Simulation summary

| compound | case | functional | remark | result |
|---|---|---|---|---|
| clean Cu(111) | Cl atom (bonded to 3 Cu of the surface) of reacted SiMeCl3 (split into CH3Cl2Si (on Cu) and Cl (on Cu)), surface coverage 1.14 nm⁻² | r2SCAN ΔSCF on r2SCAN+rVV10 geometries | not checked against measurements; other products may be lower | core-level Cl 2p3/2 binding-energy shift (relative to Cl bonded to Si in gaseous SiMeCl3, after adding the adsorbate-free surface's work function) -3.14 eV; initial-state part of the Cl 2p3/2 shift (relative to Cl bonded to Si in gaseous SiMeCl3, after adding the adsorbate-free surface's work function) 0.12 eV; final-state (screening) part of the Cl 2p3/2 shift (relative to Cl bonded to Si in gaseous SiMeCl3, after adding the adsorbate-free surface's work function) -3.26 eV |
| hydroxylated monoclinic HfO2(-111), with 2.3 terminal OH and 2.3 bridging OH per nm² | Cl atom (bonded to Si, and to Hf of the surface; Cl-Si 2.26 Å, Cl-surface Hf 2.70 Å) of intact adsorbed SiCl4, coverage 0.76 per nm² | PBEsol ΔSCF on r2SCAN+rVV10 geometries | not checked against measurements; at best metastable, as a reacted form is lower | Cl 2p3/2 XPS chemical shift referenced to the Cl atom bonded to Si in the free SiCl₄ molecule -2.54 eV |
| clean (010) face of orthorhombic NiSi (Pnma, shortest axis b) | Cl atom (in C2H6ClSi; bonded to Si, and to Ni of the surface) of reacted SiMe2Cl2 (split into C2H6ClSi (on Ni and Si) and Cl (on Si)), surface coverage 0.89 nm⁻² | PBEsol ΔSCF on r2SCAN+rVV10 geometries | not checked against measurements; the thin slab distorts; the surface is metastable, as it has a lower form; other products may be lower | core-level Cl 2p3/2 binding-energy shift (relative to Cl bonded to Si in gaseous SiMe2Cl2, after adding the adsorbate-free surface's work function) -1.70 eV |
| Si(100)-(2×1), with one F on each dimer atom | Cl atom (in Cl2HSi; bonded to Si; one of 2 alike) of reacted SiHCl3 (split into Cl2FHSi (with F from the slab, with no bond to the surface) and Cl (on Si)), coverage 0.85 per nm² | PBEsol ΔSCF on r2SCAN+rVV10 geometries | not checked against measurements; other products may be lower | Cl 2p3/2 XPS chemical shift referenced to the Cl atom bonded to Si in the free SiHCl₃ molecule -0.75 eV |
| α-Al₂O₃ (0001) (hydroxylated, bridging OH: 15.3 nm⁻²) | Cl atom (in Cl2Hf; bonded to Hf; accepting an H bond from O) of the adsorbed product of the step O-H* + O-HfCl3* → (O)2HfCl2* + HCl (earlier: HfCl4 binds at O-H and loses Cl as HCl), surface coverage 0.73 nm⁻² | r2SCAN ΔSCF on r2SCAN+rVV10 geometries | not checked against measurements; the product may have lower forms | Cl 2p3/2 XPS chemical shift referenced to the Cl atom bonded to Hf in the free HfCl₄ molecule -3.37 eV; Cl 2p3/2 XPS shift due to initial-state effects, relative to Hf-bound Cl in HfCl₄ vapor -2.53 eV; screening contribution to the Cl 2p3/2 binding energy shift with respect to Cl bound to Hf in gaseous HfCl₄ -0.84 eV |
| α-cristobalite SiO2(101) with 4.9 single silanols per nm² | Cl atom (in Cl4Mo; bonded to Mo; one of 2 alike) of the adsorbed product of the step O-H* + MoCl5 → O-MoCl4* + HCl, coverage 0.61 per nm² | HSE06 ΔSCF on r2SCAN+rVV10 geometries | not checked against measurements; the product may have lower forms | Cl 2p3/2 XPS chemical shift referenced to the Cl atom bonded to H in the free HCl molecule -1.89 eV |
| bare Si0.5Ge0.5(100), with buckled dimers (p(2×2)) | Cl atom (bonded to Si of the surface) of reacted SiHCl3 (split into Cl2HSi (on Ge) and Cl (on Si)), coverage 0.82 per nm² | HSE06 ΔSCF on r2SCAN+rVV10 geometries | not checked against measurements; one random arrangement of the alloy; other products may be lower | Cl 2p3/2 XPS chemical shift referenced to the Cl atom bonded to Si in the free SiHCl₃ molecule -2.75 eV |
| 0.25 ML O(hcp)/Ru(0001)-(2×2) | Cl atom (bonded to B) of intact adsorbed BCl3, surface coverage 0.99 nm⁻² | RPBE ΔSCF on r2SCAN+rVV10 geometries | not checked against measurements; at best metastable, as a reacted form is lower | Cl 2p3/2 XPS chemical shift referenced to Cl bonded to B in the free BCl₃ molecule after addition of the adsorbate-free surface's work function -3.00 eV |
| NH₂/NH-terminated β-Si₃N₄(0001) with 6.0 NH₂ nm⁻² and 6.0 NH nm⁻² | Cl atom (in Cl3Si; bonded to Si; one of 3 alike) of the adsorbed product of the step N-H* + SiCl4 → N-SiCl3* + HCl, surface coverage 0.67 nm⁻² | HSE06 ΔSCF on r2SCAN+rVV10 geometries | not checked against measurements; the product may have lower forms | Cl 2p3/2 XPS chemical shift referenced to the Cl atom bonded to Si in the free SiCl₄ molecule -2.15 eV |
| p(2×2)-O/Ir(111) (0.25 ML, fcc hollow) | Cl atom (bonded to Cl, and to Ir of the surface) of intact adsorbed Cl2, surface coverage 0.98 nm⁻² | r2SCAN ΔSCF on r2SCAN+rVV10 geometries | not checked against measurements; at best metastable, as a reacted form is lower | ΔE_B(Cl 2p3/2) vs. Cl bonded to Cl in Cl₂(g), Φ of the adsorbate-free surface added -3.98 eV; Cl 2p3/2 core-level shift in the initial-state approximation (referenced to Cl bonded to Cl in gas-phase Cl₂, with the pre-adsorption work function added) 0.64 eV; final-state relaxation contribution to the Cl 2p3/2 chemical shift referenced to Cl bonded to Cl in the free Cl₂ molecule with the pre-adsorption surface work function added -4.62 eV |
| clean Mo(110) | Cl atom (bonded to 3 Mo of the surface; one of 3 alike) of reacted SiHCl3 (split into SiH (on Mo) and 3 × Cl (on Mo)), surface coverage 0.89 nm⁻² | r2SCAN ΔSCF on r2SCAN+rVV10 geometries | not checked against measurements; other products may be lower | Cl 2p3/2 XPS chemical shift referenced to Cl bonded to Si in the free SiHCl₃ molecule after addition of the adsorbate-free surface's work function -2.57 eV; ΔBE_initial(Cl 2p3/2) vs. Cl bonded to Si in SiHCl₃(g), with Φ of the adsorbate-free surface added 0.79 eV; final-state contribution to the Cl 2p3/2 core-level shift relative to Cl bonded to Si in gas-phase SiHCl₃, with the work function of the adsorbate-free surface added -3.36 eV |
| GaAs(110) with coadsorbed OH and H, one on each first-layer Ga and As atom, respectively | Cl atom (in Cl3Hf; bonded to Hf; Cl-Hf 2.43 Å; one of 2 alike) of the adsorbed product of the step O-H* + HfCl4 → O-HfCl3* + HCl, surface coverage 0.74 nm⁻² | r2SCAN ΔSCF on r2SCAN+rVV10 geometries | not checked against measurements; the surface is metastable, as it has a lower form; the product may have lower forms | Cl 2p3/2 XPS chemical shift referenced to the Cl atom bonded to Hf in the free HfCl₄ molecule -2.87 eV; Cl 2p3/2 XPS shift due to initial-state effects, relative to Hf-bound Cl in HfCl₄ vapor -1.53 eV; screening contribution to the Cl 2p3/2 binding energy shift with respect to Cl bound to Hf in gaseous HfCl₄ -1.34 eV |
| clean (110) surface of NiAl | Cl atom (in Cl3Si; bonded to Si, and to Al of the surface) of reacted SiCl4 (split into Cl3Si (on Al and Ni) and Cl (on Al and Ni)), surface coverage 1.08 nm⁻² | RPBE ΔSCF on r2SCAN+rVV10 geometries | not checked against measurements; other products may be lower | Cl 2p3/2 XPS chemical shift referenced to Cl bonded to Si in the free SiCl₄ molecule after addition of the adsorbate-free surface's work function -2.80 eV |
| bare GaN(10-10) | Cl atom (bonded to Ga of the surface) of the adsorbed product of the step HfCl4 → HfCl3* + Cl*, coverage 1.01 per nm² | r2SCAN ΔSCF on r2SCAN+rVV10 geometries | not checked against measurements; the product may have lower forms | Cl 2p3/2 XPS chemical shift referenced to the Cl atom bonded to Hf in the free HfCl₄ molecule -3.05 eV; Cl 2p3/2 XPS shift due to initial-state effects, relative to Hf-bound Cl in HfCl₄ vapor -1.56 eV; screening contribution to the Cl 2p3/2 binding energy shift with respect to Cl bound to Hf in gaseous HfCl₄ -1.49 eV |
| clean (110) surface of RuAl | Cl atom (bonded to Al and 2 Ru of the surface; one of 2 alike) of reacted NbCl5 (split into Cl3Nb (on Al and Ru) and 2 × Cl (on Al and Ru)), surface coverage 1.00 nm⁻² | r2SCAN ΔSCF on r2SCAN+rVV10 geometries | not checked against measurements; other products may be lower | chemical shift ΔE_b of the Cl 2p3/2 photoelectron line against its mean position for the different Nb-bonded Cl atoms in NbCl₅ vapour, on adding the substrate's work function before adsorption -2.28 eV; initial-state part of the Cl 2p3/2 shift (relative to Cl bonded to Nb in gaseous NbCl5, the mean over its unlike such atoms, after adding the adsorbate-free surface's work function) 0.17 eV; final-state (screening) part of the Cl 2p3/2 shift (relative to Cl bonded to Nb in gaseous NbCl5, the mean over its unlike such atoms, after adding the adsorbate-free surface's work function) -2.45 eV |
| clean (110) surface of InP | Cl atom (in Cl3Hf; bonded to Hf; Cl-Hf 2.34 Å; one of 2 alike) of the adsorbed product of the step HfCl4 → HfCl3* + Cl*, surface coverage 0.68 nm⁻² | HSE06 ΔSCF on r2SCAN+rVV10 geometries | not checked against measurements; the product may have lower forms | Cl 2p3/2 XPS chemical shift referenced to the Cl atom bonded to Hf in the free HfCl₄ molecule -1.30 eV |
| bare w-ZnO(101̄0) | Cl atom (bonded to 2 Zn of the surface) of the adsorbed product of the step HfCl4 → HfCl3* + Cl*, surface coverage 0.75 nm⁻² | r2SCAN ΔSCF on r2SCAN+rVV10 geometries | not checked against measurements; the product may have lower forms | Cl 2p3/2 XPS chemical shift referenced to the Cl atom bonded to Hf in the free HfCl₄ molecule -2.58 eV; Cl 2p3/2 XPS shift due to initial-state effects, relative to Hf-bound Cl in HfCl₄ vapor -1.18 eV; screening contribution to the Cl 2p3/2 binding energy shift with respect to Cl bound to Hf in gaseous HfCl₄ -1.40 eV |
| hydroxyl-covered MgO(111) bearing 13.1 bridge-bonded OH per nm² | Cl atom (bonded to Si; one of 2 alike) of intact adsorbed SiCl4, surface coverage 1.09 nm⁻² | HSE06 ΔSCF on r2SCAN+rVV10 geometries | not checked against measurements; a bond of the surface opens | Cl 2p3/2 XPS chemical shift referenced to the Cl atom bonded to Si in the free SiCl₄ molecule -4.48 eV |
| clean Si-Co-Si trilayer-terminated CoSi₂(111) | Cl atom (bonded to Si and Co of the surface) of reacted SiH3Cl (split into SiH3 (on Co and Si) and Cl (on Co and Si)), surface coverage 0.91 nm⁻² | RPBE ΔSCF on r2SCAN+rVV10 geometries | not checked against measurements; other products may be lower | Cl 2p3/2 XPS chemical shift referenced to Cl bonded to Si in the free SiH₃Cl molecule after addition of the adsorbate-free surface's work function -2.33 eV |
| TiN(111) with a mixed O/OH termination (O:OH = 2:1) filling all sites of the next N layer | Cl atom (bonded to Ti of the surface) of adsorbed atomic Cl, surface coverage 1.08 nm⁻² | PBEsol ΔSCF on r2SCAN+rVV10 geometries | not checked against measurements; an idealized termination; a bond of the surface opens; the hole is probably overscreened in this small cell | Cl 2p3/2 XPS chemical shift referenced to Cl bonded to H in the free HCl molecule after addition of the adsorbate-free surface's work function -4.55 eV |
| pristine am-InGaZnO₄ surface | Cl atom (bonded to Ti, and to Ga of the surface) of intact adsorbed TiCl4, surface coverage 0.86 nm⁻² | PBEsol ΔSCF on r2SCAN+rVV10 geometries | not checked against measurements; one small patch, and a learned potential made the glass | Cl 2p3/2 XPS chemical shift referenced to the Cl atom bonded to Ti in the free TiCl₄ molecule -1.36 eV |
| hydroxylated monoclinic ZrO₂(1̄11) surface (4.5 bridging OH/nm²) | Cl atom (bonded to Zr of the surface; accepting 2 H bonds from O) of reacted HCl (split into Cl (on Zr) and H (on O)), surface coverage 0.75 nm⁻² | r2SCAN ΔSCF on r2SCAN+rVV10 geometries | not checked against measurements; other products may be lower | Cl 2p3/2 XPS chemical shift referenced to the Cl atom bonded to H in the free HCl molecule -4.50 eV; Cl 2p3/2 XPS shift due to initial-state effects, relative to H-bound Cl in HCl vapor -1.84 eV; screening contribution to the Cl 2p3/2 binding energy shift with respect to Cl bound to H in gaseous HCl -2.66 eV |
| clean Co(0001) | Cl atom (in ClSi; bonded to Si) of reacted Si2Cl6 (split into Cl3Si2 (on Co) and 3 × Cl (on Co)), surface coverage 1.19 nm⁻² | RPBE ΔSCF on r2SCAN+rVV10 geometries | not checked against measurements; other products may be lower | Cl 2p3/2 XPS chemical shift referenced to Cl bonded to Si in the free Si₂Cl₆ molecule after addition of the adsorbate-free surface's work function -2.39 eV |
| clean Rh(111) | Cl atom (bonded to 3 Rh of the surface; one of 4 alike) of reacted GeCl4 (split into Ge (on Rh) and 4 × Cl (on Rh)), surface coverage 1.01 nm⁻² | RPBE ΔSCF on r2SCAN+rVV10 geometries | not checked against measurements; other products may be lower | Cl 2p3/2 XPS chemical shift referenced to Cl bonded to Ge in the free GeCl₄ molecule after addition of the adsorbate-free surface's work function -2.77 eV |